First-principles data

Ni₂Te₃Ti [P2₁/m, no. 11]
functional: r2SCAN+D3(BJ)
mean distance from Ti to its 10 nearest neighbours: 2.781 Å